compound & space group & case & theory & remark & result \\
\hline
TiMo5 & P4/mmm & +2% uniaxial strain along [100], other dimensions held & GGA-PBEsol & doubtful: the k-mesh, or the interpolation on it, may be too coarse & electronic density of states near the Fermi level (within about 0.2 eV) 0.557 states/eV per atom \\
half-Heusler LuAuSn & - & - & GGA-PBEsol & - & electronic density of states near the Fermi level (within about 0.2 eV) 0.071 states/eV per atom; Voigt–Reuss–Hill shear modulus 47.29 GPa; Young's modulus (Voigt–Reuss–Hill average) 122.4 GPa; c$_{11}$ 149.0 GPa; c$_{12}$ 73.68 GPa; c$_{44}$ 55.10 GPa \\
Ag1 Au2 In1 & F$\bar{4}$3m & - & GGA-PBEsol & - & electronic density of states near the Fermi level (within about 0.2 eV) 0.269 states/eV per atom; average Fermi velocity 13.22 10⁵ m/s \\
Co1 Ni3 Si4 & R3 & - & WC & - & electronic density of states near the Fermi level (within about 0.2 eV) 0.308 states/eV per atom \\
Cu1 O2 Sn1 & P4/nmm & - & r²SCAN & - & electronic density of states near the Fermi level (within about 0.2 eV) 0.350 states/eV per atom \\
Mn2 Ni1 Pt1 & Pmmm & (001) in-plane biaxial strain of +1.5% & GGA-PBEsol & doubtful & electronic density of states near the Fermi level (within about 0.2 eV) 1.324 states/eV per atom; average Fermi velocity 2.151 10⁵ m/s \\
Mo1 S2 Te2 Ti1 & P$\bar{6}$m2 & (0001) in-plane biaxial strain of +1% & rev-vdW-DF2 & - & electronic density of states near the Fermi level (within about 0.2 eV) 0.706 states/eV per atom; strain energy E$_{s}$ 1.496 meV per atom; average in-plane stress (tensile positive) 1.039 GPa \\
Mn1 N2 Na4 S1 & P4/mmm & pressure: 3 GPa & GGA-PBEsol & - & electronic density of states near the Fermi level (within about 0.2 eV) 0.218 states/eV per atom \\
Ir1 Sn2 & Fm$\bar{3}$m & - & DFT-LDA & - & electronic density of states near the Fermi level (within about 0.2 eV) 0.432 states/eV per atom; average Fermi velocity 7.604 10⁵ m/s; Voigt–Reuss–Hill shear modulus 35.91 GPa; Young's modulus (Voigt–Reuss–Hill average) 99.09 GPa; c$_{11}$ 190.7 GPa; c$_{12}$ 110.4 GPa \\
Mo2GaC MAX phase & P63/mmc & +1.2% biaxial strain in the (0001) plane & GGA-PBEsol & - & electronic density of states near the Fermi level (within about 0.2 eV) 0.573 states/eV per atom; average in-plane stress (tensile positive) 2.411 GPa \\
Ge1 Ni1 Pt3 Si3 & Pm & pressure: 7.5 GPa & GGA-PBEsol & - & electronic density of states near the Fermi level (within about 0.2 eV) 0.265 states/eV per atom \\
InCuO & Cmme & at 3 GPa & r²SCAN+D3(BJ) & - & electronic density of states near the Fermi level (within about 0.2 eV) 0.120 states/eV per atom \\